[r2SCAN+U] Cs16Li16Co7BO32 [P1, No. 1]: enthalpy of formation = -1.66 eV atom⁻¹
[r2SCAN] KCuC2 (potassium copper carbide) [P4/mmm, No. 123]: enthalpy of formation = 0.23 eV atom⁻¹